a-InGaO (In:Ga = 1:5), Ga atom (bonded to 4 O at 1.82 to 2.00 Å), sample 5, generated by quenching, no defect introduced by r2SCAN with semicore states (remark: such values missed their lab check; a learned potential made the glass) → ⁷¹Ga quadrupolar coupling constant C_Q 31.9 MHz
a-In–Ga–Zn–O with cation ratio In:Ga:Zn = 1:4:1, Ga atom (bonded to 4 O at 1.79 to 1.87 Å), sample 4, generated by quenching, no defect introduced by LAK on r2SCAN geometries (remark: such values missed their lab check; a learned potential made the glass) → ⁷¹Ga quadrupolar coupling constant C_Q -17.9 MHz
amorphous Ga-Zn oxide (Ga:Zn = 5:1), Ga atom (bonded to 4 O at 1.82 to 1.92 Å), defect-free, quenched sample 7 by LAK on r2SCAN geometries (remark: such values missed their lab check; a learned potential made the glass) → ⁷¹Ga quadrupolar coupling constant C_Q 18.3 MHz
Ga₂O₃ in the amorphous phase, Ga atom (bonded to 6 O at 1.87 to 2.07 Å), sample 6, generated by quenching, no defect introduced by r2SCAN with semicore states (remark: such values missed their lab check; a learned potential made the glass) → ⁷¹Ga quadrupolar coupling constant C_Q -11.7 MHz
a-InGaO (In:Ga = 1:2), Ga atom (bonded to 4 O; 3.75 Å from the defect) at an O vacancy (charge 0; the missing O was bonded to 2 In and 1 Ga; nearest metals Ga at 1.4 Å, In at 2.1 Å, In at 2.5 Å, Ga at 2.9 Å and Ga at 3.3 Å) by HSE06 on r2SCAN geometries (remark: such values missed their lab check; a learned potential made the glass; the sign means little, as η is near 1) → ⁷¹Ga quadrupolar coupling constant C_Q 15.8 MHz
amorphous Ga-Zn oxide (Ga:Zn = 2:1), Ga atom (bonded to 4 O; 2.53 Å from the defect) at interstitial H (charge -1; as a hydroxyl; nearest metals Ga at 2.5 Å, Zn at 2.5 Å, Ga at 2.5 Å, Ga at 2.7 Å and Ga at 2.8 Å) by r2SCAN (remark: such values missed their lab check; a learned potential made the glass; metals trap two of the electrons) → ⁷¹Ga quadrupolar coupling constant C_Q 26.4 MHz, quadrupole asymmetry parameter η 0.30